transition-state theory on rev-vdW-DF2//r2SCAN+rVV10 (no better than guessing on published processes) predicts that the initial uptake of tetrakis(dimethylamido)hafnium with no inhibitor on Ru(0001) with a complete fcc-hollow H monolayer versus amorphous HfO2 having a surface OH density of 6.7 per nm² (p_precursor = 10 Pa) (remark: this method missed its lab check on sticking probabilities; first steps on ideal surfaces, not a film's selectivity; one patch of a glass that a learned potential made; the limits are for a further step that takes 1 s or no time; this approach missed its lab check on selectivity; uptake on H-covered Ru is rough) has a lower limit of log10 of the uptake rate on H-covered Ru over that on HfO2 at 150 °C of -8.5, a lower limit of log10 of the uptake rate on H-covered Ru over that on HfO2 at 250 °C of -8.3, a lower limit of log10 of the uptake rate on H-covered Ru over that on HfO2 at 350 °C of -7.9, an upper limit of the log₁₀ uptake-rate ratio, H-covered Ru to HfO2, at 150 °C of -2.9, an upper limit of the log₁₀ uptake-rate ratio, H-covered Ru to HfO2, at 250 °C of -3.6 and an upper limit of the log₁₀ uptake-rate ratio, H-covered Ru to HfO2, at 350 °C of -3.8.